Computed values

formula & symmetry & case & expt. & theory & remark & surface energy per unit area [J/m²] \\
\hline
BeZn$_{3}$S$_{3}$Se & P3m1 & (11$\bar{2}$0) slab, 5.6 Å slab & - & PBE+D3(BJ) & doubtful: it includes the strain energy of another functional's geometry & 0.6 \\
PdNi$_{2}$ & Immm & (010) slab, 5.3 Å slab & - & PET-OMat-S (machine-learned potential) & - & 2.0 \\
Al$_{2}$NP & P3m1 & (11$\bar{2}$0) slab, 3.5 Å slab & - & PET-OMat-S (machine-learned potential) & - & 0.3 \\
Mo & Im-3m & (110) surface, 13.4 Å film & Mo (bcc, Im-3m): mean surface energy = 2.2 J/m² & r2SCAN+SOC & doubtful: it includes the strain energy of another functional's geometry & 3.1 \\
TiReSi & P-62m & (10-10) surface, 13.8 Å film & - & DFT-r2SCAN & doubtful: it includes the strain energy of another functional's geometry & 3.0 \\
InGaPAs & R3m & (11-20) surface, 10.3 Å film & - & DFT-PBE & - & 0.5 \\
Au3Ag2 & Immm & (001) surface, 21.5 Å film & - & EAM (force field) & - & 0.9 \\
B2 LiHg & - & (110) slab, 9.2 Å slab & - & DFT-r2SCAN & - & 0.6 \\